{"compound": "Al(C2H5)2Br on the mixed aluminum/scandium-terminated Al3Sc (111) surface", "method": "rev-vdW-DF2", "remark": "some starts fell apart, so it may be short-lived", "change in zero-point vibrational energy (ZPVE) upon adsorption [eV]": -0.03, "net Bader charge of the adsorbate [e]": -0.47, "adsorption-induced work function change at a coverage of one adsorbate per 1.16 nm² [eV]": -0.01, "highest unscaled harmonic adsorbate frequency ω_max [1/cm]": 2987}
{"compound": "a free-standing (001) film of 6 cation layers cut from antipolar orthorhombic (Pbca) HfO2", "system": "indexed on a 10.0 × 5.2 × 5.0 Å cell, at +3% biaxial strain, bare", "method": "PBEsol on r2SCAN+rVV10 geometries", "remark": "not checked against measurements", "surface energy (mean of both faces, relative to the equally strained crystal) [J m⁻²]": 1.7, "total energy referenced to the zero-strain bulk monoclinic phase (space group P21/c) [meV per cation]": 612.4, "ΔE_bulk of the parent crystal at the same strain vs. the strain-free m-phase (P21/c) [meV per cation]": 127.9, "magnitude of the vacuum-level step across the film [eV]": 0.00}
{"compound": "amorphous In-Ga-Zn oxide (In:Ga:Zn = 1:1:4)", "system": "Zn atom (bonded to 4 O at 1.92 to 2.07 Å), defect-free, quenched sample 2", "method": "LAK on r2SCAN geometries", "remark": "such values missed their lab check; a learned potential made the glass", "zinc-67 quadrupolar coupling C_Q [MHz]": 26.7}
{"compound": "CH3N(CH3)CH2C(CH2)O/Cu(111)", "method": "optB88-vdW//rev-vdW-DF2", "remark": "the same calculation in rev-vdW-DF2 missed its lab check", "reaction energy of formation from gaseous CH4, H2O, NH3 and H2 [eV]": 4.80}